HfZrO4 (Pc, #7), Sc–vacancy complex (Sc_Hf–Vac_O), O site, 2 Hf + 2 Zr neighbours at a mean 2.19 Å, net moment 0 μB at charge -1 and 1 μB at charge -2
functional: r2SCAN meta-GGA
remark: the pair isn't bound at some charges; from an extrapolated curve; such values missed their lab check
reorganisation energy λ for q = -2, starting at the q = -1 equilibrium geometry: 0.60 eV
mean number of phonons emitted (Huang–Rhys factor) on relaxing in charge state -2 from the charge -1 geometry: 14